Task: estimate the transition-state theory on PBEsol with r2SCAN+rVV10's prefactor result for a single Ag adatom at a B step (with a triangular microfacet) of Re(0001) (remark: the same calculation in r2SCAN+rVV10 missed its lab check on barriers).
Answer: Γ_edge per path for hops along the step foot at 25 °C 160000 s⁻¹, Γ_edge per path for hops along the step foot at 100 °C 3.9e+06 s⁻¹, Γ_edge per path for hops along the step foot at 250 °C 1.5e+08 s⁻¹ and Γ_edge per path for hops along the step foot at 400 °C 1.1e+09 s⁻¹

Q: What does transition-state theory on PBEsol with r2SCAN+rVV10's prefactor give for an adsorbed Ag monomer at a type-B step (triangular microfacet) on Au(111) (remark: the same calculation in r2SCAN+rVV10 missed its lab check on barriers)?
A: The Γ_edge per path for hops along the step foot at 25 °C is 1.3e+07 s⁻¹, the Γ_edge per path for hops along the step foot at 100 °C is 1.3e+08 s⁻¹, the Γ_edge per path for hops along the step foot at 250 °C is 2e+09 s⁻¹ and the Γ_edge per path for hops along the step foot at 400 °C is 8.8e+09 s⁻¹.

Task: estimate the transition-state theory on r2SCAN+rVV10 with PBEsol's prefactor result for an adsorbed Rh monomer at a type-B step (triangular microfacet) on Pd(111) (remark: this method missed its lab check on barriers; the adatom is metastable, as it's lower once it enters or rearranges the surface; the slab's magnetism may be an artefact).
Answer: Γ_edge per path for hops along the step foot at 25 °C 86000 s⁻¹, Γ_edge per path for hops along the step foot at 100 °C 2.6e+06 s⁻¹, Γ_edge per path for hops along the step foot at 250 °C 1.3e+08 s⁻¹ and Γ_edge per path for hops along the step foot at 400 °C 1.1e+09 s⁻¹

Task: estimate the transition-state theory on RPBE with PBEsol's prefactor result for a lone Au adatom at a square-microfaceted A step on Rh(111) (remark: the same calculation in r2SCAN+rVV10 missed its lab check on barriers).
Answer: Γ_edge per path for hops along the step foot at 25 °C 6e+06 s⁻¹, Γ_edge per path for hops along the step foot at 100 °C 8.1e+07 s⁻¹, Γ_edge per path for hops along the step foot at 250 °C 1.6e+09 s⁻¹ and Γ_edge per path for hops along the step foot at 400 °C 8.2e+09 s⁻¹

Task: estimate the transition-state theory on PBEsol with r2SCAN+rVV10's prefactor result for an adsorbed Hf monomer at a type-B step (triangular microfacet) on Al(111) (remark: the same calculation in r2SCAN+rVV10 missed its lab check on barriers; the adatom is metastable, as it's lower once it enters or rearranges the surface; the prefactor is assumed, and may be tenfold off).
Answer: Γ_edge per path for hops along the step foot at 25 °C 3.2e+09 s⁻¹, Γ_edge per path for hops along the step foot at 100 °C 1.1e+10 s⁻¹ and Γ_edge per path for hops along the step foot at 250 °C 4.9e+10 s⁻¹

Task: estimate the transition-state theory on r2SCAN+rVV10 result for an adsorbed Zn monomer at a type-B step (triangular microfacet) on Ag(111) (remark: this method missed its lab check on barriers).
Answer: Γ_edge per path for hops along the step foot at 25 °C 1.3e+08 s⁻¹, Γ_edge per path for hops along the step foot at 100 °C 8.9e+08 s⁻¹, Γ_edge per path for hops along the step foot at 250 °C 8e+09 s⁻¹ and Γ_edge per path for hops along the step foot at 400 °C 2.7e+10 s⁻¹

Task: estimate the transition-state theory on r2SCAN+rVV10 result for a single Mg adatom at an A step (with a square microfacet) of Mg(0001) (remark: this method missed its lab check on barriers).
Answer: Γ_edge per path for hops along the step foot at 25 °C 2.4e+08 s⁻¹, Γ_edge per path for hops along the step foot at 100 °C 1.7e+09 s⁻¹, Γ_edge per path for hops along the step foot at 250 °C 1.5e+10 s⁻¹ and Γ_edge per path for hops along the step foot at 400 °C 5.1e+10 s⁻¹

Task: estimate the transition-state theory on RPBE with r2SCAN+rVV10's prefactor result for an adsorbed Cr monomer at a type-B step (triangular microfacet) on Ir(111) (remark: the same calculation in r2SCAN+rVV10 missed its lab check on barriers).
Answer: Γ_edge per path for hops along the step foot at 25 °C 3.9e+06 s⁻¹, Γ_edge per path for hops along the step foot at 100 °C 5.4e+07 s⁻¹, Γ_edge per path for hops along the step foot at 250 °C 1.1e+09 s⁻¹ and Γ_edge per path for hops along the step foot at 400 °C 5.6e+09 s⁻¹

Q: What does transition-state theory on RPBE with PBEsol's prefactor give for a single Ta adatom at a B step (with a triangular microfacet) of Ru(0001) (remark: the same calculation in r2SCAN+rVV10 missed its lab check on barriers)?
A: The Γ_edge per path for hops along the step foot at 25 °C is 31 s⁻¹, the Γ_edge per path for hops along the step foot at 100 °C is 4500 s⁻¹, the Γ_edge per path for hops along the step foot at 250 °C is 1.3e+06 s⁻¹ and the Γ_edge per path for hops along the step foot at 400 °C is 3e+07 s⁻¹.

Task: estimate the transition-state theory on PBEsol result for a lone Pd adatom at a square-microfaceted A step on Hf(0001) (remark: the same calculation in r2SCAN+rVV10 missed its lab check on barriers).
Answer: Γ_edge per path for hops along the step foot at 25 °C 5500 s⁻¹, Γ_edge per path for hops along the step foot at 100 °C 310000 s⁻¹, Γ_edge per path for hops along the step foot at 250 °C 3e+07 s⁻¹ and Γ_edge per path for hops along the step foot at 400 °C 3.8e+08 s⁻¹

Task: estimate the transition-state theory on RPBE with PBEsol's prefactor result for a single Zr adatom at a close-packed step of V(110) (remark: the same calculation in r2SCAN+rVV10 missed its lab check on barriers; the saddle is unconfirmed).
Answer: Γ_edge per path for hops along the step foot at 25 °C 2.6e+08 s⁻¹, Γ_edge per path for hops along the step foot at 100 °C 1.6e+09 s⁻¹, Γ_edge per path for hops along the step foot at 250 °C 1.2e+10 s⁻¹ and Γ_edge per path for hops along the step foot at 400 °C 3.9e+10 s⁻¹